{"compound": "wurtzite BeO", "space_group": "P63mc", "system": "H on O's site, charge +1", "method": "PBEsol", "d(H–Be) for the 3 closest Be atoms [Å]": 1.77, "H–Be stretching force constant for the 3 nearest Be neighbors [eV/Å²]": -0.7, "H–Be distance (4th nearest Be atom) [Å]": 1.89, "spring constant along the line from hydrogen to the 4th closest beryllium atom [eV/Å²]": -1.2}